First-principles data

cerium(IV) silicate (CeSiO4) [I4_1/amd, No. 141], (110) surface, 4.9 Å thick; HSE; average nearest-neighbor distance ⟨dNN⟩ 1.735 angstrom; film thickness (nucleus to nucleus) 4.298 angstrom; minimum interatomic distance 1.635 angstrom
La-Ir-Ni-Sn compound La3IrNi2Sn3 [P-62m, No. 189], (10-10) surface, 12.8 Å thick; BEEF-vdW; mean density of states in a window of roughly ±0.2 eV centred on EF 0.557 states/eV per atom
MnFe2Ni3 [Amm2], (110) surface, 7.4 Å film; GGA-PBEsol; mean density of states in a window of roughly ±0.2 eV centred on EF 1.200 states/eV per atom; near-EF spin polarization -29.14 %; largest local magnetic moment (spin contribution) 3.499 Bohr magnetons
SnGeSi2O8 [P1, No. 1]; GGA-PBEsol (remark: doubtful); hole eff. mass (directional harmonic avg.) 3.124 m_0
V3SiC [Cmcm, No. 63]; r2SCAN+rVV10; enthalpy of formation -0.67 eV atom⁻¹
Pt-In compound Pt2In3 [P-3m1, No. 164], Tl_In center (11-fold site), 1 out of 18; optB88-vdW (remark: doubtful: it includes the strain energy of another functional's geometry); substitution energy E_sub 0.86 eV
manganese silver aluminum sulfide Mn2Ag2AlS6 [C2/m, No. 12], (010) surface, 5.1 Å thick; DFT-LDA (remark: doubtful: it includes the strain energy of another functional's geometry); surface energy σ 0.78 J/m2
Ca-Rh-Bi compound CaRhBi2 [P4/nmm, No. 129], Pb_Bi center (8-fold site), 1 out of 16; r2SCAN+SOC; mean density of states in a window of roughly ±0.4 eV centred on EF 0.621 states/eV per atom
HfTiSe2Te2 [P3m1], I substituting for Te (site 2 of 4), 1 in 12; PET-MAD-S 1.6 (machine-learned potential) (remark: doubtful: it includes the strain energy of another functional's geometry); substitution energy E_sub -0.46 eV
Ba-Sr-In compound BaSr2In3 [P4/mmm, No. 123]; DFT-LDA; calculated Eg 0.00 eV
Hf2SnS6 [P-31m], sheet, 3 layers; r2SCAN+D3(BJ); ionization energy 6.85 eV
SrAlSiH [P3m1], (11-20) surface, 16.8 Å film; r2SCAN+D3(BJ); conduction band minimum below the vacuum level 3.33 eV